Calculated properties

When gaseous AsHBr2 (name: dibromoarsine) is calculated with G0W0@ωB97X-D3(BJ)//ωB97X-D3(BJ), the electron binding energy of occupied level 7, numbered downward from the highest with degenerate levels taken together is 19.9 eV.

We ran G0W0@ωB97X-D3(BJ)//ωB97X-D3(BJ) on gaseous MoCl5 (name: molybdenum pentachloride) (remark: not checked against measurements) and found that its electron binding energy of occupied level 7, numbered downward from the highest with degenerate levels taken together is 13.2 eV, its electron binding energy of occupied level 8, numbered downward from the highest with degenerate levels taken together is 13.9 eV, its electron binding energy of occupied level 9, numbered downward from the highest with degenerate levels taken together is 14.3 eV, its electron binding energy of occupied level 10, numbered downward from the highest with degenerate levels taken together is 14.5 eV, its electron binding energy of occupied level 11, numbered downward from the highest with degenerate levels taken together is 14.5 eV and its electron binding energy of occupied level 12, numbered downward from the highest with degenerate levels taken together is 15.1 eV.

We ran G0W0@ωB97X-D3(BJ)//ωB97X-D3(BJ) on gaseous RhH(OAc)2 (name: bis(acetato)hydridorhodium) (remark: not checked against measurements) and found that its electron binding energy of occupied level 7, numbered downward from the highest with degenerate levels taken together is 12.7 eV, its electron binding energy of occupied level 8, numbered downward from the highest with degenerate levels taken together is 13.0 eV, its electron binding energy of occupied level 9, numbered downward from the highest with degenerate levels taken together is 14.3 eV, its electron binding energy of occupied level 10, numbered downward from the highest with degenerate levels taken together is 14.7 eV, its electron binding energy of occupied level 11, numbered downward from the highest with degenerate levels taken together is 16.2 eV and its electron binding energy of occupied level 12, numbered downward from the highest with degenerate levels taken together is 16.4 eV.

When gaseous BBr3(py) (name: tribromo(pyridine)boron) is calculated with G0W0@ωB97X-D3(BJ)//ωB97X-D3(BJ), the electron binding energy of occupied level 7, numbered downward from the highest with degenerate levels taken together is 12.4 eV, the electron binding energy of occupied level 8, numbered downward from the highest with degenerate levels taken together is 12.8 eV, the electron binding energy of occupied level 9, numbered downward from the highest with degenerate levels taken together is 13.5 eV, the electron binding energy of occupied level 10, numbered downward from the highest with degenerate levels taken together is 14.5 eV, the electron binding energy of occupied level 11, numbered downward from the highest with degenerate levels taken together is 14.9 eV and the electron binding energy of occupied level 12, numbered downward from the highest with degenerate levels taken together is 15.6 eV.

When gaseous iPrCpH (name: 1-isopropylcyclopentadiene) is calculated with G0W0@ωB97X-D3(BJ)//ωB97X-D3(BJ), the electron binding energy of occupied level 7, numbered downward from the highest with degenerate levels taken together is 13.7 eV, the electron binding energy of occupied level 8, numbered downward from the highest with degenerate levels taken together is 14.2 eV, the electron binding energy of occupied level 9, numbered downward from the highest with degenerate levels taken together is 14.6 eV, the electron binding energy of occupied level 10, numbered downward from the highest with degenerate levels taken together is 14.9 eV, the electron binding energy of occupied level 11, numbered downward from the highest with degenerate levels taken together is 15.5 eV and the electron binding energy of occupied level 12, numbered downward from the highest with degenerate levels taken together is 16.6 eV.

We ran G0W0@ωB97X-D3(BJ)//ωB97X-D3(BJ) on gaseous SH(NEtMe) (name: (ethylmethylamido)hydridosulfur) and found that its electron binding energy of occupied level 7, numbered downward from the highest with degenerate levels taken together is 14.9 eV, its electron binding energy of occupied level 8, numbered downward from the highest with degenerate levels taken together is 16.0 eV, its electron binding energy of occupied level 9, numbered downward from the highest with degenerate levels taken together is 16.3 eV and its electron binding energy of occupied level 10, numbered downward from the highest with degenerate levels taken together is 19.4 eV.

When gaseous AlCpCl (name: chloro(cyclopentadienyl)aluminium) is calculated with G0W0@ωB97X-D3(BJ)//ωB97X-D3(BJ) (remark: not checked against measurements), the electron binding energy of occupied level 7, numbered downward from the highest with degenerate levels taken together is 13.8 eV, the electron binding energy of occupied level 8, numbered downward from the highest with degenerate levels taken together is 14.5 eV, the electron binding energy of occupied level 9, numbered downward from the highest with degenerate levels taken together is 15.1 eV, the electron binding energy of occupied level 10, numbered downward from the highest with degenerate levels taken together is 18.3 eV, the electron binding energy of occupied level 11, numbered downward from the highest with degenerate levels taken together is 18.7 eV and the electron binding energy of occupied level 12, numbered downward from the highest with degenerate levels taken together is 23.2 eV.

We ran G0W0@ωB97X-D3(BJ)//ωB97X-D3(BJ) on gaseous RuCl4 (name: ruthenium tetrachloride) (remark: not checked against measurements; a ground state's spin is unsure) and found that its electron binding energy of occupied level 7, numbered downward from the highest with degenerate levels taken together is 25.4 eV and its electron binding energy of occupied level 8, numbered downward from the highest with degenerate levels taken together is 25.6 eV.

When gaseous SiHF2I (name: difluoroiodosilane) is calculated with G0W0@ωB97X-D3(BJ)//ωB97X-D3(BJ), the electron binding energy of occupied level 7, numbered downward from the highest with degenerate levels taken together is 17.5 eV, the electron binding energy of occupied level 8, numbered downward from the highest with degenerate levels taken together is 18.1 eV and the electron binding energy of occupied level 9, numbered downward from the highest with degenerate levels taken together is 19.9 eV.